splitting of surface-bound TiBr3 into surface-bound TiBr2 and one bromine adatom on the silicon/titanium-terminated (131) face of C54 TiSi2 (a-axis shortest, c-axis longest) | r2SCAN+rVV10//rev-vdW-DF2 (remark: this method puts whole depositions too far uphill) | reaction energy for separately adsorbed reactants and products: -0.15 eV
amorphous Ta2O5 with 4.7 OH per nm², reaction MoCl5 → MoCl4* + Cl* at a full inhibitor layer of acetylacetone (enol) (bound by Hacac + OH* → C5H7O2* + H2O; 3.1 per nm²), less one molecule per cell,, 1.27 nm² cell | optB88-vdW//r2SCAN+rVV10 (remark: not checked against measurements; a product has no bond to the surface, and might desorb; one patch of a glass that a learned potential made; other bonds change too; the reference layer relaxed to a lower form; the slab has a lower form) | reaction energy from the separated reactants to the adsorbed products: -2.06 eV
reaction cyclo[CH2CH2CH2CHCH2CH2CHCH]* → cod* + H* on Si-terminated IrSi(011) (axes b < a < c), cod: 1,5-cyclooctadiene | optB88-vdW//rev-vdW-DF2 (remark: not checked against measurements) | reaction energy for separately adsorbed reactants and products: 0.60 eV
surface reaction CFO_ads → CO_ads + F_ads on single-crystal Co(0001) | rev-vdW-DF2 (remark: not checked against measurements) | reaction energy for separately adsorbed reactants and products: -1.33 eV